At the r²SCAN level, a Ga atom (neighbours O at 1.80, 1.86 and 1.87 Å; nearest metal Zn at 2.66 Å; 2.66 Å from the defect) with the most spin in its sphere at an O vacancy holding one H (charge 0; as H on metal; the missing O was bonded to 2 In and 2 Zn; nearest metals In at 2.0 Å, Zn at 2.2 Å, Zn at 2.2 Å, In at 2.2 Å and Ga at 2.7 Å) in low-density non-crystalline InGaZnO4 (mass density 5.24 g/cm³) (remark: not checked against measurements; a learned potential made the glass; it may ionize in a larger cell; this method's Ga and In couplings were 30 to 70% too small in two measured radicals; the isotropic part lacks core polarization; this form is never the stable one in HSE06) shows a ⁶⁹Ga isotropic hyperfine coupling constant of 1487 MHz, a principal hyperfine parameter A_ii(⁶⁹Ga), smallest by absolute value of 1421 MHz, an intermediate-magnitude principal value of the ⁶⁹Ga hyperfine tensor of 1427 MHz and a principal value of A(⁶⁹Ga) with the largest magnitude of 1614 MHz.
According to RPBE, Se diffusion along the coincidence interface of Rh(111) with Al-terminated α-Al2O3(0001) (matched at 3:1 surface cells, rotated by 30°, Al2O3 strained by -2.2% and -2.2%) (remark: the same calculation in r2SCAN missed its lab check; an idealized interface; the cell's two interfaces act on each other across the thin layer) has a migration energy of the Se–vacancy pair on Rh sites along [-101] of 1.35 eV and a migration energy of the Se–vacancy pair on Rh sites along [1-21] of 1.35 eV.
At the r²SCAN+rVV10 level, a top Hf atom (originally bonded to 6 F; already out on the surface, 6.3 Å from its lattice site) carrying 4 hfac (the surface has 4 F fewer) on fluorinated m-HfO2(-111) with 18.3 F/nm² (in a rebuilt form of the surface, 1.31 nm² cell) (remark: crowded by its periodic images; the surface has many rebuilt forms, and lower ones may exist; the surface is metastable, as it has a lower form) shows an atomic charge of Hf from Bader analysis of 2.85 e, a total ligand charge by Bader partitioning of -2.78 e, a Δz of the Hf atom (positive outward) of 1.01 Å, a shortest surface bond of the Hf atom of 2.10 Å and a number of bonds anchoring the hafnium atom to the surface that remain of 1.
According to HSE06 on r²SCAN geometries, an O atom (bonded to 3 In and 1 Zn; 3.26 Å from the defect) at interstitial H (charge +1; as a hydroxyl; nearest metals Zn at 2.3 Å, Zn at 2.4 Å, Zn at 2.6 Å, In at 2.8 Å and Zn at 3.0 Å) in amorphous multicomponent oxide with In, Ga and Zn cations in a mole ratio of 5:1:3 (remark: such values missed their lab check; a learned potential made the glass) has an electric quadrupole coupling constant C_Q of the O-17 nucleus of -2.50 MHz.
At the PBEsol ΔSCF on r²SCAN+rVV10 geometries level, a Br atom (bonded to H, and to Ga of the surface) of intact adsorbed HBr on clean (10-10)-oriented GaN surface (coverage 1.01 per nm²) (remark: its lab check passed, but had no case like this; at best metastable, as a reacted form is lower) shows a Br 3d5/2 binding energy (referenced to the vacuum level of the adsorbate-free surface, calibrated to one measured line) of 76.47 eV.
According to DD-RSH-CAM, K(Cd) in ordered Mg0.75Cd0.25Te (P-43m, cubic) (an ordered alloy) has a d_NN(K–Te) at q = -1 of 3.18 Å and a magnitude of the K displacement from its lattice site for defect charge -1 of 0.04 Å.
According to PBEsol on rescaled r²SCAN geometries, the B-O pair (interstitial B and interstitial O) in Ru (P63/mmc) (96-site supercell) (remark: not checked against measurements; may not be converged with the cell's size) has an E_b of the most stable configuration found (E_b > 0 for attraction) of 0.048 eV.
At the r²SCAN ΔSCF on HSE06 geometries level, a Hf atom (bonded to 5 O at 2.02 to 2.18 Å; 2.1 Å from the defect's centre; 2.5 Å into the amorphous HfO2 from the interface) at an O vacancy (charge 0; 2.7 Å into the amorphous HfO2 from the interface) in a stack of HfO2 on Si(001) (remark: atoms' shifts narrowly missed their lab check; one small model of the interface; the frozen core made Hf's shifts 21% too large in test molecules) shows a Hf 4f core-level shift relative to the same atom in the defect-free structure of -0.47 eV.
According to RPBE on r²SCAN+rVV10 geometries, (0001)-oriented wurtzite Ga0.67Sc0.33N between short-circuited carbon-terminated TaC(111) electrodes (8 cation planes thick, ordered alloy with zigzag chains of the rarer cation, rock-salt TaC strained to fit the film, abrupt single-domain model) (remark: the same calculation in HSE06 missed its lab check) has a Schottky barrier for electrons Φ_Bn (P away from the contact) of 1.70 eV, an electron Schottky barrier height with polarization pointing toward the interface of 2.00 eV, a Schottky barrier for holes Φ_Bp (P away from the contact) of 1.50 eV and a depth of the valence-band maximum below the electrode Fermi level (P toward the interface) of 1.20 eV.
At the r²SCAN level, an interfacial O-vacancy–2F complex at the Al2O3/GaAs(001) interface with Ga termination (0.1 Å into the amorphous Al2O3 from interface 1, the upper cation-terminated (001) face of GaAs against Al2O3) (remark: one site in one model; includes a wider rearrangement of the stack; a lower structure may be missing; not checked against measurements) shows a binding energy (positive if bound) relative to 2 separate atoms of interstitial F 5.5 Å into the amorphous Al2O3 (Fermi level at the VBM of GaAs) of 1.40 eV, a binding energy (positive if bound) relative to 2 separate atoms of interstitial F 5.5 Å into the amorphous Al2O3 (Fermi level at mid-gap of GaAs) of 1.40 eV and a binding energy (positive if bound) relative to 2 separate atoms of interstitial F 5.5 Å into the amorphous Al2O3 (Fermi level at the CBM of GaAs) of 1.40 eV.
According to r²SCAN+rVV10, the reaction O-H* + Ge(OEt)4 → O-Ge(OEt)3* + EtOH (first ligand exchange) on SiO2(101) (α-cristobalite, 4.9 single silanols/nm²) (1.63 nm² cell) has a pre-reaction HOMO level of the slab relative to E_vac of -8.31 eV, a lowest unoccupied eigenvalue of the slab prior to the step (E_vac = 0) of -1.60 eV and a Δμ_z per cell at the TS relative to the surface before reaction (z along the outward normal) of 0.44 e Å.
According to LAK on r²SCAN geometries, an O atom (neighbours In at 2.11 Å (which has 5 O), In at 2.14 Å (5 O), In at 2.20 Å (5 O); 3.22 Å from the defect) at an O vacancy (charge +2; the missing O was bonded to 3 In; nearest metals In at 2.3 Å, In at 2.5 Å, In at 3.0 Å, In at 3.6 Å and In at 3.7 Å) in amorphous In-Zn oxide (In:Zn = 5:1) (remark: such values missed their lab check; a learned potential made the glass; includes a lasting rearrangement of the glass; the sign means little, as η is near 1) has an electric quadrupole coupling constant C_Q of the O-17 nucleus of 3.82 MHz and a η (EFG) of 0.95.
According to r²SCAN+rVV10, the reaction B-C + CH3OH → B-OCH3 + H-C of one molecule with one B-C bond in amorphous SiBCN containing 8 atomic percent hydrogen (modeled as Si28B24N54C8H10) (at one 1.6 Å bond picked as typical, with the attacked B bonded to 2 N and 1 C, and the leaving C to 4 B at angles of 108°, 118° and 119° to the bond, in the product) (remark: the glass is a bond-switching model) has a B–C distance for the scissile bond (attacked to departing atom) of 2.59 Å, a B(attacked)–O(molecule) distance of 1.39 Å, a d(O_molecule–H_transferred) of 2.12 Å and a C···H distance (leaving atom to transferred atom) of 1.07 Å.
At the HSE level, N_O near the a-HfO2/a-InGaZn4O7 interface (1.9 Å into the amorphous InGaZn4O7 from interface 2, at a site bonded to 1 Ga + 1 In + 2 Zn) (remark: one site in one model) shows an integrated spin density in charge state +5 of 0.00 μ_B, a nearest-neighbor distance of the N atom, to O, charge state +5 of 1.205 Å and an IAO partial charge on N (charge state +5) of 0.25 e.
According to LAK on r²SCAN geometries, yttrium-doped InSb (F-43m) with a dopant concentration of 4.5×10²⁰ atoms/cm³ (3.12% of the indium replaced) (periodic array of neutral dopants, at the undoped r2SCAN+rVV10 lattice, no spin-orbit coupling) (remark: not checked against measurements) has a conduction-band velocity normalised to the undoped value, after correction for supercell folding, at the energy to which one electron per dopant would fill the band of 0.96, an unfolded CB spectral weight at E_F assuming 1 e⁻ per dopant of 92 %, a site-projected CB weight on Y (at the filling level for 1 electron/dopant) of 1.9 % and a projected weight of the undoped conduction band on the atom to be replaced, at the level one electron per dopant would reach of 1.6 %.
According to TASK on r²SCAN geometries, 3C-SiC (F-43m) containing 3.0×10²¹ cm⁻³ of substitutional Tl_C (6.25% of the C sublattice) (periodic array of neutral dopants, at the undoped r2SCAN lattice, no spin-orbit coupling) (remark: not checked against measurements; the conduction band edge is ill-defined) has a doping-induced shift of the lowest sublevel of the split E_c (minority spin, ↓) of -1.015 eV, a spectral weight of the lowest level of the split conduction band edge (minority spin) of 28 %, a doping-induced conduction-band-edge shift ΔE_c for the second-lowest split component (minority spin) of 0.469 eV and a spectral weight of the second-lowest CBM-derived level (minority spin) of 61 %.